First-principles data

* Ru (P6$_3$/mmc, #194), Cu-N pair (Cu on Ru's site and interstitial N), 96-site supercell, pair separation 2.02 Å, 2 common host neighbors, N coordinated by 5 Ru: r²SCAN (remark: not checked against measurements) binding energy (positive for attraction) 0.326 eV
* Cu (Fm$\bar{3}$m, #225), Zr-F pair (Zr on Cu's site and F on Cu's site), supercell of 108 sites, pair distance 2.05 Å, ideal sites 2.53 Å apart, 4 shared host neighbours: r²SCAN (remark: this method missed its lab check on indium's pairs in Cu and Ag; the interaction reaches far, so further shells and periodic images may matter) binding energy (positive for attraction) 0.987 eV